silver pyrotungstate (Ag2W2O7) (P-1) was studied in DFT-r2SCAN, where its high-frequency dielectric constant equals 5.01, its ionic part of the relative permittivity equals 9.09, its RI equals 2.24, its linear birefringence equals 0.194, its R (below E_g) equals 0.146 and its electronic polarizability equals 20.5 Å³ per formula unit.